DFT results

compound & symmetry & method & HSE06 band gap [eV] \\
\hline
Li3Ni4O8 & C2/m & HSE06 & 1.80 \\
Lu$_{2}$YbO$_{4}$ & Cmcm, No. 63 & HSE06 & 1.00 \\
barium monoferrite (BaFe$_{2}$O$_{4}$) & Ima2, No. 46 & HSE06 & 4.62 \\
Fe$_{3}$Ca$_{2}$O$_{8}$ & P$\bar{1}$, No. 2 & HSE06 & 2.63 \\